DFT results

r2SCAN shifted to the HSE06 gap gives Y2Zr24O51 (space group Pmm2) a direct-transition absorption onset at α = 1 × 10⁴ cm⁻¹ of 5.37 eV, a calculated absorption onset energy minus bandgap of 1.41 eV, a direct-transition absorption onset at α = 10 × 10⁴ cm⁻¹ of 5.75 eV, a direct optical absorption coefficient α at λ = 589 nm of 0.00 per μm and an ideal solar cell efficiency for a 0.5 μm thick absorber with direct absorption only of 0.0 %.
r2SCAN+U shifted to the HSE06 gap predicts that Ce2ICl5 (space group Pm) has a direct-transition absorption onset at α = 1 × 10⁴ cm⁻¹ of 4.38 eV, a calculated absorption onset energy minus bandgap of 0.15 eV, a direct-transition absorption onset at α = 10 × 10⁴ cm⁻¹ of 5.89 eV, a direct optical absorption coefficient α at λ = 589 nm of 0.00 per μm and an ideal solar cell efficiency for a 0.5 μm thick absorber with direct absorption only of 0.0 %.
r2SCAN shifted to the HSE06 gap predicts that Pr4O4(PO4)Cl (space group Pmn21) (remark: 4f levels left out) has a direct-transition absorption onset at α = 1 × 10⁴ cm⁻¹ of 6.32 eV, a calculated absorption onset energy minus bandgap of 0.28 eV, a direct-transition absorption onset at α = 10 × 10⁴ cm⁻¹ of 6.60 eV, a direct optical absorption coefficient α at λ = 589 nm of 0.00 per μm and an ideal solar cell efficiency for a 0.5 μm thick absorber with direct absorption only of 0.0 %.
r2SCAN shifted to the HSE06 gap gives LiBS2O8 (space group Pc) a direct-transition absorption onset at α = 1 × 10⁴ cm⁻¹ of 9.27 eV, a calculated absorption onset energy minus bandgap of 0.75 eV, a direct-transition absorption onset at α = 10 × 10⁴ cm⁻¹ of 10.11 eV, a direct optical absorption coefficient α at λ = 589 nm of 0.00 per μm and an ideal solar cell efficiency for a 0.5 μm thick absorber with direct absorption only of 0.0 %.
r2SCAN+rVV10 shifted to the HSE06 gap gives C4H9Br2NO2Pb2 (space group P-1) a direct-transition absorption onset at α = 1 × 10⁴ cm⁻¹ of 4.24 eV, a calculated absorption onset energy minus bandgap of 0.23 eV, a direct-transition absorption onset at α = 10 × 10⁴ cm⁻¹ of 4.37 eV, a direct optical absorption coefficient α at λ = 589 nm of 0.00 per μm and an ideal solar cell efficiency for a 0.5 μm thick absorber with direct absorption only of 0.0 %.
r2SCAN shifted to the HSE06 gap gives K3YTa2O8 (space group P-3m1) a direct-transition absorption onset at α = 1 × 10⁴ cm⁻¹ of 6.15 eV, a calculated absorption onset energy minus bandgap of 0.29 eV, a direct-transition absorption onset at α = 10 × 10⁴ cm⁻¹ of 6.70 eV, a direct optical absorption coefficient α at λ = 589 nm of 0.00 per μm and an ideal solar cell efficiency for a 0.5 μm thick absorber with direct absorption only of 0.0 %.
r2SCAN+U shifted to the HSE06 gap gives MgNiCoF6 (space group P-31c) a direct-transition absorption onset at α = 1 × 10⁴ cm⁻¹ of 6.22 eV, a calculated absorption onset energy minus bandgap of 1.00 eV, a direct-transition absorption onset at α = 10 × 10⁴ cm⁻¹ of 6.35 eV, a direct optical absorption coefficient α at λ = 589 nm of 0.00 per μm and an ideal solar cell efficiency for a 0.5 μm thick absorber with direct absorption only of 0.0 %.
r2SCAN+rVV10 shifted to the HSE06 gap predicts that TaOBrCl2 (space group C2/m) has a direct-transition absorption onset at α = 1 × 10⁴ cm⁻¹ of 3.83 eV, a calculated absorption onset energy minus bandgap of 0.09 eV, a direct-transition absorption onset at α = 10 × 10⁴ cm⁻¹ of 3.88 eV, a direct optical absorption coefficient α at λ = 589 nm of 0.00 per μm and an ideal solar cell efficiency for a 0.5 μm thick absorber with direct absorption only of 0.2 %.
r2SCAN+rVV10 shifted to the HSE06 gap gives Sr3SnCl8 (space group I4/mmm) a direct-transition absorption onset at α = 1 × 10⁴ cm⁻¹ of 5.06 eV, a calculated absorption onset energy minus bandgap of 0.40 eV, a direct-transition absorption onset at α = 10 × 10⁴ cm⁻¹ of 5.06 eV, a direct optical absorption coefficient α at λ = 589 nm of 0.00 per μm and an ideal solar cell efficiency for a 0.5 μm thick absorber with direct absorption only of 0.0 %.
r2SCAN shifted to the HSE06 gap gives K2PbMgO4 (space group P2/m) a direct-transition absorption onset at α = 1 × 10⁴ cm⁻¹ of 3.16 eV, a calculated absorption onset energy minus bandgap of 0.41 eV, a direct-transition absorption onset at α = 10 × 10⁴ cm⁻¹ of 3.84 eV, a direct optical absorption coefficient α at λ = 589 nm of 0.00 per μm and an ideal solar cell efficiency for a 0.5 μm thick absorber with direct absorption only of 2.6 %.
r2SCAN shifted to the HSE06 gap with spin–orbit coupling gives PbInGaF6 (space group P312) a direct-transition absorption onset at α = 1 × 10⁴ cm⁻¹ of 4.10 eV, a calculated absorption onset energy minus bandgap of 0.19 eV, a direct-transition absorption onset at α = 10 × 10⁴ cm⁻¹ of 4.13 eV, a direct optical absorption coefficient α at λ = 589 nm of 0.00 per μm and an ideal solar cell efficiency for a 0.5 μm thick absorber with direct absorption only of 0.0 %.
r2SCAN+rVV10 shifted to the HSE06 gap predicts that CsLi2ScI6 (space group R-3) has a direct-transition absorption onset at α = 1 × 10⁴ cm⁻¹ of 3.58 eV, a calculated absorption onset energy minus bandgap of 0.08 eV, a direct-transition absorption onset at α = 10 × 10⁴ cm⁻¹ of 3.70 eV, a direct optical absorption coefficient α at λ = 589 nm of 0.00 per μm and an ideal solar cell efficiency for a 0.5 μm thick absorber with direct absorption only of 0.9 %.
r2SCAN shifted to the HSE06 gap with spin–orbit coupling predicts that Bi14O20(SeO4) (space group P1) has a direct-transition absorption onset at α = 1 × 10⁴ cm⁻¹ of 3.61 eV, a calculated absorption onset energy minus bandgap of 0.11 eV, a direct-transition absorption onset at α = 10 × 10⁴ cm⁻¹ of 3.91 eV, a direct optical absorption coefficient α at λ = 589 nm of 0.00 per μm and an ideal solar cell efficiency for a 0.5 μm thick absorber with direct absorption only of 0.9 %.
r2SCAN+U+rVV10 shifted to the HSE06 gap predicts that Tl2Co3Cl8 (space group C2/m) has a direct-transition absorption onset at α = 1 × 10⁴ cm⁻¹ of 3.83 eV, a calculated absorption onset energy minus bandgap of 0.10 eV, a direct-transition absorption onset at α = 10 × 10⁴ cm⁻¹ of 4.80 eV, a direct optical absorption coefficient α at λ = 589 nm of 0.00 per μm and an ideal solar cell efficiency for a 0.5 μm thick absorber with direct absorption only of 0.3 %.
r2SCAN+rVV10 shifted to the HSE06 gap gives RbScIn2Cl6 (space group R-3) a direct-transition absorption onset at α = 1 × 10⁴ cm⁻¹ of 4.19 eV, a calculated absorption onset energy minus bandgap of 0.10 eV, a direct-transition absorption onset at α = 10 × 10⁴ cm⁻¹ of 4.27 eV, a direct optical absorption coefficient α at λ = 589 nm of 0.00 per μm and an ideal solar cell efficiency for a 0.5 μm thick absorber with direct absorption only of 0.0 %.
r2SCAN+rVV10 shifted to the HSE06 gap gives C9H4FeN2O4 (space group P2_1/c) a direct-transition absorption onset at α = 1 × 10⁴ cm⁻¹ of 3.20 eV, a calculated absorption onset energy minus bandgap of 0.04 eV, a direct-transition absorption onset at α = 10 × 10⁴ cm⁻¹ of 5.22 eV, a direct optical absorption coefficient α at λ = 589 nm of 0.00 per μm and an ideal solar cell efficiency for a 0.5 μm thick absorber with direct absorption only of 1.9 %.